{"formula": "TaWMo2C4 (tantalum tungsten molybdenum carbide)", "sg": "P3m1", "xc": "vdW-DF3-opt2", "remark": "doubtful: it includes the strain energy of another functional's geometry", "formation enthalpy [eV per atom]": -0.2}
{"formula": "TaWMoSe6 (tantalum tungsten molybdenum selenide)", "sg": "Cm", "xc": "PET-MAD-S 1.6 (machine-learned potential)", "remark": "doubtful: it includes the strain energy of another functional's geometry", "formation enthalpy [eV per atom]": -0.8}
{"formula": "Sc2Pt4AlSi (scandium platinum aluminum silicide)", "sg": "Amm2", "xc": "DFT (r2SCAN)", "formation enthalpy [eV per atom]": -1.2}
{"formula": "ErCuGe (erbium copper germanide)", "sg": "P63mc", "xc": "DFT-PBEsol", "formation enthalpy [eV per atom]": -0.7}
{"formula": "LiCu2TaSe4", "sg": "P-42m", "xc": "hybrid DFT (HSE06)", "formation enthalpy [eV per atom]": -0.8}
{"formula": "Mg2NbN3 (magnesium niobium nitride)", "sg": "C2/c", "xc": "hybrid DFT (HSE06)", "remark": "doubtful: it includes the strain energy of another functional's geometry", "formation enthalpy [eV per atom]": -1.2}
{"formula": "Ta2W2VC5", "sg": "I4/mmm", "xc": "PET-OMAD-S (machine-learned potential)", "formation enthalpy [eV per atom]": -0.3}
{"formula": "ordered In0.75Ga0.25P0.5Sb0.5", "sg": "Amm2", "xc": "GAM", "formation enthalpy [eV per atom]": 0.0}
{"formula": "LaNi4Ge2", "sg": "I4/mcm", "xc": "MACE-MPA-0 (machine-learned potential)", "formation enthalpy [eV per atom]": -0.5}
{"formula": "ordered Hf0.25Zr1.75O", "sg": "Cm", "xc": "r2SCAN+rVV10", "formation enthalpy [eV per atom]": -2.0}
{"formula": "ordered LuTa0.5Nb0.5O4", "sg": "C2", "xc": "SevenNet-l3i5 (machine-learned potential)", "formation enthalpy [eV per atom]": -3.2}
{"formula": "rhombohedral NaNbO3", "sg": "R3c", "xc": "RPA@r2SCAN", "formation enthalpy [eV per atom]": -2.7, "lab value": "NaNbO3 (Pbcm): formation enthalpy -1315.9 kJ/mol (298 K)"}